First-principles data

Task: estimate the r2SCAN meta-GGA result for CaVO3 (R-3c).
Answer: V magnetic moment 0.82 μB